DFT results

compound  symmetry  system  method  result
Ni5GaP  P4/mmm  +0.8% biaxial strain in the (100) plane  HSE06  density of states within about 0.2 eV of the Fermi level 0.100 states/eV per atom; energy relative to the unstrained cell 1.374 meV/atom; mean in-plane stress, positive in tension 2.316 GPa
KHgH3  No. 221  -  vdW-DF3-opt2  density of states within about 0.2 eV of the Fermi level 0.119 states/eV per atom
WMoCo2  No. 123  -  HSE06  density of states within about 0.2 eV of the Fermi level 0.318 states/eV per atom; mean Fermi velocity 10.14 10⁵ m/s
Gd2BiO2  I4/mmm  -  PBEsol+U+SOC  density of states within about 0.2 eV of the Fermi level 0.136 states/eV per atom; largest spin moment on one atom 6.816 μB; largest orbital moment on one atom, in size 0.007 μB
Rh2GaAs  No. 26  -  PBEsol  density of states within about 0.2 eV of the Fermi level 0.495 states/eV per atom
Y2BiO2  No. 139  ε_[100] = +3.6%, uniaxial  WC  density of states within about 0.2 eV of the Fermi level 0.129 states/eV per atom
TiRuPtAl  No. 119  -  r2SCAN  density of states within about 0.2 eV of the Fermi level 0.252 states/eV per atom; mean Fermi velocity 6.573 10⁵ m/s
Mn7Si  No. 225  -  r2SCAN  density of states within about 0.2 eV of the Fermi level 0.910 states/eV per atom; spin polarisation near the Fermi level -55.36 %; largest spin moment on one atom 3.710 μB
Sr2RuS4  No. 139  P = 4 GPa  HSE12  density of states within about 0.2 eV of the Fermi level 0.197 states/eV per atom
TaMoCo2  No. 11  -  PBEsol  density of states within about 0.2 eV of the Fermi level 1.034 states/eV per atom
WMoIrCu  No. 25  -  LDA  density of states within about 0.2 eV of the Fermi level 0.686 states/eV per atom; mean Fermi velocity 4.055 10⁵ m/s
Lu3O  No. 167  fixed Y3O cell  PBEsol  density of states within about 0.2 eV of the Fermi level 1.002 states/eV per atom